With r2SCAN, we obtain for Sc2RuInC [P4/mmm] a volume of 17 Å³/atom.
With r2SCAN+rVV10, we obtain for Rb3Pm3ZrS8 [R-3m] a volume of 29 Å³/atom.
Calculations on ZnGaAlSe4 [I-4] with r2SCAN yield a volume of 24 Å³/atom.
Calculations on ordered Cs0.5Rb0.5GdS2 [P-6m2] with r2SCAN+rVV10 yield a volume of 28 Å³/atom.
Calculations on CsRbAgBr4 [Cmcm] with r2SCAN+rVV10 yield a volume of 35 Å³/atom.
With r2SCAN+rVV10, we obtain for Sr3SbP [P21/c] a volume of 34 Å³/atom.
Calculations on Zn17Al2 [R-3m] with r2SCAN yield a volume of 15 Å³/atom.
With r2SCAN, we obtain for KLiCu2Se2 [P-3m1] a volume of 20 Å³/atom.
Calculations on Y2Mn3Ge5 [Ibam] with r2SCAN yield a volume of 18 Å³/atom.
Calculations on C11H9F2N5OS [P-1] with r2SCAN+rVV10 yield a volume of 10 Å³/atom.
With r2SCAN, we obtain for CsEuCr2O8 [P-3m1] a volume of 20 Å³/atom.
With r2SCAN, we obtain for GdNiCuSi2 [I-4m2] a volume of 15 Å³/atom.
With r2SCAN, we obtain for Y2CuSn4 [Amm2] a volume of 24 Å³/atom.
With r2SCAN+rVV10, we obtain for Sb3TeAt7 [P3m1] a volume of 42 Å³/atom.
With r2SCAN+rVV10, we obtain for LuHBr [R-3m] a volume of 19 Å³/atom.
Calculations on Ca2Pd3Ge2 [C2/m] with r2SCAN yield a volume of 20 Å³/atom.